r²SCAN+rVV10 predicts that the reaction Al* + 3 F* + SiH4(g) → Al vacancy + AlHF2(g) + SiH3F(g) at a top Al atom (originally bonded to 5 F) on AlF3 in the amorphous phase (1.39 nm² cell) (remark: this method missed its lab check on which materials etch; one site of one small amorphous model) has an overall reaction energy per atom removed of 4.86 eV.
rev-vdW-DF2//r²SCAN+rVV10 gives the reaction Al* + 3 HCl(g) + 2 PMe3(g) → Al vacancy holding 3 H + AlCl3(PMe3)2(g) at a top Al atom (originally bonded to 3 O) on clean surface of amorphous Al2O3 (1.11 nm² cell) (remark: not checked against measurements; one patch of a glass that a learned potential made) an overall reaction energy per atom removed of -4.18 eV.
ωB97M-V//r²SCAN+rVV10 gives the etch reaction TiO2(s) + 4 CH3OH(g) → Ti(OCH3)4(g) + 2 H2O(g) of bulk solid phase of TiO2 (P42/mnm) (remark: only r2SCAN+rVV10 has a lab check's verdict) an overall reaction energy per atom removed of 1.00 eV.
HSE06-D3(BJ)//r²SCAN+rVV10 predicts that the reaction Hf* + 4 F* + 2 NH3(g) → HfF4(NH3)2(g) at the added Hf atom (originally bonded to 6 F) on HfF4(100) with one added HfF4 unit (1.52 nm² cell) (remark: not checked against measurements) has an overall reaction energy per atom removed of -0.21 eV.
HSE06-D3(BJ)//r²SCAN+rVV10 gives the reaction Zr* + 4 F* + Al(CH3)3(g) → Zr vacancy + ZrF3(CH3)(g) + AlF(CH3)2(g) at a top Zr atom (originally bonded to 6 F) on ZrF4 in the amorphous phase (1.39 nm² cell) (remark: r2SCAN+rVV10 missed its lab check on which materials etch; one site of one small amorphous model) an overall reaction energy per atom removed of 2.95 eV.
ωB97M-V//r²SCAN+rVV10 gives the reaction Mg* + 2 Cl* + 2 CH3OH(g) → Mg vacancy + Mg(OCH3)2(g) + 2 HCl(g) at a top Mg atom (originally bonded to 5 Cl) on (10-14)-oriented MgCl2 surface (1.56 nm² cell) (remark: r2SCAN+rVV10 missed its lab check on which materials etch) an overall reaction energy per atom removed of 5.15 eV.
HSE06-D3(BJ)//r²SCAN+rVV10 predicts that the reaction Zr* + 4 F* + 3 HCOOH(g) → Zr vacancy + ZrF(HCOO)3(g) + 3 HF(g) at a top Zr atom (originally bonded to already come out onto the surface, 6.4 Å from its site, and has 6 F) on fluorinated monoclinic ZrO2(-111), with 18.0 F per nm² (in a rebuilt form of the surface, 1.33 nm² cell) (remark: r2SCAN+rVV10 missed its lab check on which materials etch; the surface has many rebuilt forms, and lower ones may exist; the surface is metastable, as it has a lower form) has an overall reaction energy per atom removed of 3.06 eV.
ωB97M-V//r²SCAN+rVV10 predicts that the reaction Ni* + 2 Cl* + 2 CF3COOH(g) → Ni vacancy + Ni(CF3COO)2(g) + 2 HCl(g) at a top Ni atom (originally bonded to 5 Cl) on NiCl2(10-14) (1.44 nm² cell) (remark: r2SCAN+rVV10 missed its lab check on which materials etch; another spin state is close in energy) has an overall reaction energy per atom removed of 3.79 eV.
HSE06-D3(BJ)//r²SCAN+rVV10 gives the reaction Sc* + 3 F* + 2 Sn(acac)2(g) → Sc vacancy + ScF(acac)2(g) + 2 SnF(acac)(g) at a top Sc atom (originally bonded to 6 F) on ScF3(100) at its sixfold site (1.62 nm² cell) (remark: r2SCAN+rVV10 missed its lab check on which materials etch; includes a rearrangement of the surface; the vacancy's form may be peculiar to r2SCAN+rVV10) an overall reaction energy per atom removed of 3.38 eV.
rev-vdW-DF2//r²SCAN+rVV10 gives the reaction Hf* + 4 F* + Hacnac(g) → Hf vacancy + HfF3(acnac)(g) + HF(g) (acnac = 4-iminopent-2-en-2-olate) at a top Hf atom (originally bonded to already come out onto the surface, 6.3 Å from its site, and has 6 F) on fluorine-terminated m-HfO2(-111) with a F surface density of 18.3 nm⁻² (in a rebuilt form of the surface, 1.31 nm² cell) (remark: r2SCAN+rVV10 missed its lab check on which materials etch; the surface has many rebuilt forms, and lower ones may exist; the surface is metastable, as it has a lower form) an overall reaction energy per atom removed of 2.10 eV.
RPBE//r²SCAN+rVV10 predicts that the reaction Al* + 3 F* + 3 Hacac(g) → Al vacancy + Al(acac)3(g) + 3 HF(g) at a top Al atom (originally bonded to 4 F and 2 O) on AlOF in the amorphous phase (in a rebuilt form of the surface, 1.39 nm² cell) (remark: r2SCAN+rVV10 missed its lab check on which materials etch; one site of one small amorphous model) has an overall reaction energy per atom removed of 2.84 eV.
r²SCAN+rVV10 predicts that the reaction In* + 3 F* + 3 SiH4(g) → In vacancy + InH3(g) + 3 SiH3F(g) at a top In atom (originally bonded to 6 F) on (01-12)-oriented InF3 surface (1.17 nm² cell) (remark: this method missed its lab check on which materials etch) has an overall reaction energy per atom removed of 2.93 eV.
RPBE//r²SCAN+rVV10 predicts that the etch reaction ZnCl2(s) + 2 N2H4(g) → ZnCl2(N2H4)2(g) of bulk solid phase of ZnCl2 (Pna21) (remark: only r2SCAN+rVV10 has a lab check's verdict) has an overall reaction energy per atom removed of -0.79 eV.
RPBE//r²SCAN+rVV10 predicts that the reaction Ni* + 2 CH3COOH(g) → Ni vacancy holding 2 H + Ni(CH3COO)2(g) at a top Ni atom (originally bonded to 5 O) on bare NiO(100) (1.38 nm² cell) (remark: r2SCAN+rVV10 missed its lab check on which materials etch; a structure isn't fully relaxed; another spin state is close in energy) has an overall reaction energy per atom removed of 0.29 eV.
RPBE//r²SCAN+rVV10 predicts that the etch reaction LiF(s) + Hhfac(g) → Li(hfac)(g) + HF(g) of bulk LiF (Fm-3m) (remark: only r2SCAN+rVV10 has a lab check's verdict) has an overall reaction energy per atom removed of 1.31 eV.
r²SCAN+rVV10 gives the etch reaction LaF3(s) + CH3OH(g) → LaF2(OCH3)(g) + HF(g) of bulk solid phase of LaF3 (P-3c1) an overall reaction energy per atom removed of 5.21 eV.
RPBE//r²SCAN+rVV10 gives the etch reaction HfF4(s) + PMe3(g) → HfF4(PMe3)(g) of bulk solid phase of HfF4 (C2/c) (remark: only r2SCAN+rVV10 has a lab check's verdict) an overall reaction energy per atom removed of -0.09 eV.
r²SCAN+rVV10 gives the reaction Mg* + 2 F* + 2 CH4(g) → Mg vacancy + Mg(CH3)2(g) + 2 HF(g) at a top Mg atom (originally bonded to 5 F) on (110)-oriented MgF2 surface (1.58 nm² cell) (remark: this method missed its lab check on which materials etch) an overall reaction energy per atom removed of 10.48 eV.
rev-vdW-DF2//r²SCAN+rVV10 gives the reaction Sn* + 4 F* + 2 Sn(acac)2(g) → Sn vacancy + SnF2(acac)2(g) + 2 SnF(acac)(g) at a top Sn atom (originally bonded to 6 F) on (001)-oriented SnF4 surface (1.65 nm² cell) (remark: r2SCAN+rVV10 missed its lab check on which materials etch) an overall reaction energy per atom removed of 1.99 eV.
HSE06-D3(BJ)//r²SCAN+rVV10 gives the reaction Co* + 2 Cl* + 2 Hacac(g) → Co vacancy + Co(acac)2(g) + 2 HCl(g) at a top Co atom (originally bonded to 5 Cl) on (10-14)-oriented CoCl2 surface (1.49 nm² cell) (remark: r2SCAN+rVV10 missed its lab check on which materials etch; another spin state is close in energy) an overall reaction energy per atom removed of 2.57 eV.
HSE06-D3(BJ)//r²SCAN+rVV10 predicts that the reaction Ga* + 3 F* + Hhfac(g) → GaF2(hfac)(g) + HF(g) at the added Ga atom (originally bonded to 6 F) on GaF3(01-12) with a single GaF3 unit added (2.01 nm² cell) (remark: r2SCAN+rVV10 missed its lab check on which materials etch) has an overall reaction energy per atom removed of 1.67 eV.
HSE06-D3(BJ)//r²SCAN+rVV10 predicts that the reaction Sn* + 4 Hacac(g) → Sn vacancy holding 4 H + Sn(acac)4(g) at a top Sn atom (originally bonded to 5 O) on (110) face of rutile SnO2 without adsorbates (1.29 nm² cell) (remark: r2SCAN+rVV10 missed its lab check on which materials etch; sensitive to the slab's thickness) has an overall reaction energy per atom removed of -0.76 eV.
ωB97M-V//r²SCAN+rVV10 predicts that the reaction In* + 3 HCl(g) + TMEDA(g) → In vacancy holding 3 H + InCl3(TMEDA)(g) (TMEDA = tetramethylethylenediamine) at a top In atom (originally bonded to 5 O) on bare bixbyite In2O3(111) surface (1.78 nm² cell) (remark: not checked against measurements; the last uptake includes an O atom's return to its site) has an overall reaction energy per atom removed of -3.33 eV.
RPBE//r²SCAN+rVV10 predicts that the etch reaction CuCl2(s) + NMe3(g) → CuCl2(NMe3)(g) of bulk CuCl2 (C2/m) (remark: only r2SCAN+rVV10 has a lab check's verdict) has an overall reaction energy per atom removed of -0.30 eV.
r²SCAN+rVV10 predicts that the reaction Cd* + 2 F* + HCl(g) → Cd vacancy + CdFCl(g) + HF(g) at a top Cd atom (originally bonded to 7 F) on (111)-oriented CdF2 surface (1.50 nm² cell) (remark: this method missed its lab check on which materials etch) has an overall reaction energy per atom removed of 3.94 eV.
RPBE//r²SCAN+rVV10 predicts that the reaction Sr* + 2 F* + Zn(C2H5)2(g) → Sr vacancy + SrF(C2H5)(g) + ZnF(C2H5)(g) at a top Sr atom (originally bonded to 7 F) on (111)-oriented SrF2 surface (1.29 nm² cell) (remark: r2SCAN+rVV10 missed its lab check on which materials etch) has an overall reaction energy per atom removed of 6.63 eV.
r²SCAN+rVV10 gives the reaction Ga* + 3 F* + 2 Si(CH3)3(OCH3)(g) → Ga vacancy + GaF(OCH3)2(g) + 2 SiF(CH3)3(g) at a top Ga atom (originally bonded to 3 F and 2 O) on (010) surface of fluorinated β-Ga2O3, 11.6 F atoms/nm² (1.37 nm² cell) (remark: this method missed its lab check on which materials etch; the surface is metastable, as it has a lower form) an overall reaction energy per atom removed of 4.35 eV.